At the r2SCAN+U level, Tl6Ni5O2(PO4)4 [P-1] (remark: the magnetic order is undecided) shows a magnetic moment of 0.06 μB/atom.
According to r2SCAN, Ca5GaSn3 [P63/mcm] has a magnetic moment of 0.00 μB/atom.
At the r2SCAN level, full-Heusler Fe$_2$VAl shows a magnetic moment of 0.00 μB/atom.
At the r2SCAN+U level, NiFeVO$_4$ [#74] shows a magnetic moment of 0.14 μB/atom. In experiments on NiFeVO4 (spinel, Fd-3m), the saturation moment per atom is 0.1 μB.